Simulation summary

HSE06 ΔSCF on r2SCAN+rVV10 geometries run on α-cristobalite SiO2(101) with 4.9 single silanols per nm², P atom (bonded to 5 F, and to O of the surface) of intact adsorbed PF5, coverage 0.61 per nm² (remark: not checked against measurements; at best metastable, as a reacted form is lower) finished: XPS chemical shift of P 2p3/2 vs. P bonded to 5 F in PF5(g) = -1.87 eV
r2SCAN ΔSCF on r2SCAN+rVV10 geometries run on bare NiAl(110), P atom (bonded to 2 Ni and 2 Al of the surface) of reacted PCl3 (split into P (on Al and Ni) and 3 × Cl (on Al and Ni)), coverage 1.08 per nm² (remark: not checked against measurements; other products may be lower) finished: XPS chemical shift of P 2p3/2 vs. P bonded to 3 Cl in PCl3(g) (adsorbate-free surface work function added) = -7.18 eV, initial-state (IS) shift of the P 2p3/2 core-electron binding energy from that of P attached to 3 Cl in gaseous PCl3, corrected by adding the adsorbate-free surface's work function = -3.26 eV, screening contribution to the P 2p3/2 binding energy shift with respect to P bound to 3 Cl in gaseous PCl3, with the work function of the adsorbate-free surface added = -3.92 eV
RPBE ΔSCF on r2SCAN+rVV10 geometries run on bare Cu(111), P atom (in Cl2OP; bonded to O and 2 Cl, and to Cu of the surface) of reacted POCl3 (split into Cl2OP (on Cu) and Cl (on Cu)), coverage 1.14 per nm² (remark: not checked against measurements; other products may be lower) finished: P 2p3/2 XPS chemical shift with respect to P bound to O and 3 Cl in gas-phase POCl3, aligned to the vacuum level by adding the adsorbate-free surface's work function = -4.34 eV
RPBE ΔSCF on r2SCAN+rVV10 geometries run on pristine iridium (111) substrate, P atom (bonded to 3 H, and to Ir of the surface) of intact adsorbed PH3, adsorbed at an areal density of 0.98/nm² (remark: not checked against measurements; at best metastable, as a reacted form is lower) finished: XPS chemical shift of P 2p3/2 vs. P bonded to 3 H in PH3(g) (adsorbate-free surface work function added) = -0.85 eV
HSE06 ΔSCF on r2SCAN+rVV10 geometries run on amorphous HfO2 with 6.7 OH per nm², P atom (bonded to 3 H, and to Hf of the surface) of intact adsorbed PH3, coverage 0.84 per nm² (remark: not checked against measurements; one small patch, and a learned potential made the glass) finished: XPS chemical shift of P 2p3/2 vs. P bonded to 3 H in PH3(g) = -0.97 eV
HSE06 ΔSCF on r2SCAN+rVV10 geometries run on hydroxylated α-Al2O3(0001) surface with 15.3 bridging OH groups per nm², P atom (in F4P; bonded to 4 F, and to O of the surface) of reacted PF5 (split into F4HOP (with OH from the slab, with no bond to the surface) and F (on Al)), adsorbed at an areal density of 0.73/nm² (remark: not checked against measurements; other products may be lower) finished: XPS chemical shift of P 2p3/2 vs. P bonded to 5 F in PF5(g) = -3.24 eV